DFT results

Crystal; Symmetry; System; Functional; Remark; Result
Ca₂AgGa₃Al₄; C222; Si-for-Ga substitution (4-fold site), 1/9 substitution; r2SCAN meta-GGA; -; substitution energy 0.39 eV
HfScMn₄Al₈; P4/mmm; -; PBEsol+DMFT; -; "maximum long-time d-shell magnetic moment in the paramagnetic phase 1.689 μB; largest equal-time local magnetic moment of any d shell 2.506 μB; quasiparticle mass enhancement 3.048"
CuBSe₂(010) surface; Pna2₁; film thickness 11.0 Å; HSE06 hybrid DFT; -; theoretical VBM–CBM gap 2.58 eV
Ti3MoPt; Cmcm; (001) surface, 4.4 Å film; DFT-LDA; -; work function φ 4.15 eV
In2Te; P-3m1; (0001) surface, 11.0 Å film; r2SCAN meta-GGA; -; surface energy 0.29 J m⁻²
Hf₅Ru₆Sn; Immm; -; r²SCAN+rVV10; -; electronic density of states near the Fermi level (within about 0.4 eV) 0.147 states/eV per atom
zinc-blende ZnSe; F-43m; Ru substituting for Zn, 1 in 16; r2SCAN meta-GGA; -; "cell parameter a 5.668 Å; mean distance between the dopant and its 4 nearest neighbours 2.461 Å; change in cell volume per atom 0.113 %"
Nb₄AgSnC₂(11-20) surface; P-6m2; film thickness 6.3 Å; DFT (PBEsol); -; electronic density of states near the Fermi level (within about 0.2 eV) 0.691 states/eV per atom
SrMgGe; Pnma; -; HSE06 hybrid DFT; -; "theoretical largest energy gap near the Fermi level 0.428 eV; theoretical HOMO-LUMO gap 0.428 eV"
Pb3Sn2S4Se; I4mm; (100) surface, 4.2 Å film; r2SCAN meta-GGA; -; CBM depth below vacuum 3.15 eV
ordered In₀.₅Al₀.₅P; Pm; Mg-for-In substitution (site 3 of 3), 1/6 substitution; DFT-LDA; doubtful: it includes the strain energy of another functional's geometry; substitution energy 0.27 eV
Cu₃AsS₄; I-42m; Mn-for-Cu substitution (site 1 of 2), 1/12 substitution; MACE-MPA-0 (machine-learned potential); -; substitution energy -0.53 eV